Calculated properties

Within r2SCAN, BaZrAl8 (space group C2/m) (+1.2% uniaxial strain along [010]) (remark: doubtful) is found to have an E_strain of 0.958 meV per atom. Within r2SCAN, SiC₂ (space group P3̄m1) (ε_biax = -1% in the (0001) plane) is found to have an E_strain of 3.754 meV per atom and a mean biaxial stress (tension positive) of -6.258 GPa. Within PBE, In₂Ga₃Sb₅ (space group R3m) (ε_biax = +2% in the (0001) plane) is found to have an E_strain of 6.424 meV per atom and a mean biaxial stress (tension positive) of 1.609 GPa. HfSn₃S₈ (space group R3̄m) ((0001) biaxial strain, ε_∥ = +1.5%, ε_⊥ = 0) was studied in PET-OMAD-S (machine-learned potential), where its E_strain equals 3.313 meV per atom and its mean biaxial stress (tension positive) equals 1.446 GPa. WTiO₄ (space group Pmn2₁) (+3.6% shear deformation between [010] and [001]) was studied in PET-MAD-S 1.6 (machine-learned potential), where its E_strain equals 10.97 meV per atom and its τ_shear equals 8.992 GPa. bütschliite K₂CaC₂O₆ (ε_biax = -1.5% in the (0001) plane) was studied in r2SCAN, where its E_strain equals 2.853 meV per atom and its mean biaxial stress (tension positive) equals -2.045 GPa. monoclinic ZnWO₄ (uniaxial [010] strain of +1%) was studied in SevenNet-l3i5+D3(BJ) (machine-learned potential), where its E_strain equals 0.459 meV per atom and its σ_uniaxial (tensile > 0) equals 1.292 GPa. AlBN₂ (space group Pmc2₁) (uniaxial [100] strain of +2%) was studied in r2SCAN, where its E_strain equals 4.267 meV per atom and its σ_uniaxial (tensile > 0) equals 8.880 GPa. Ba₂ZrTiO₆ (space group Pmm2) (+0.75% shear deformation between [001] and [100]) was studied in PET-OMat-S (machine-learned potential) (remark: doubtful: the cells may differ in a second way, such as a distortion that only some of them made, so their differences needn't come from the stated change), where its E_strain equals -5.175 meV per atom and its τ_shear equals 0.052 GPa. CuGaSTe (space group R3m) (uniaxial [0001] strain of +2%) was studied in PBEsol+D3(BJ), where its E_strain equals 2.846 meV per atom and its σ_uniaxial (tensile > 0) equals 2.123 GPa. Within PBEsol, ilmenite-type MnGeO₃ (space group R3̄) (ε_biax = +2.4% in the (0001) plane) (remark: doubtful) is found to have an E_strain of 12.70 meV per atom. beta′-AgZn (space group Pm-3m) (-1.5% biaxial strain in the (001) plane) was studied in r2SCAN (remark: doubtful), where its E_strain equals 2.004 meV per atom.